r²SCAN+rVV10 predicts that the point defect Cu_i in monoclinic Cd2Mg2TeSe3 in No. 5 has an excess volume of the cell with one added Cu atom over the pristine cell of 13.5 Å^3 and a change in total magnetic moment of the cell on adding one Cu atom of 0.00 Bohr magnetons.
DFT-r2SCAN gives interstitial Cu in CoB in Pnma (remark: with one B atom pushed out of its site) an excess volume of the cell with one added Cu atom over the pristine cell of 15.7 Å^3.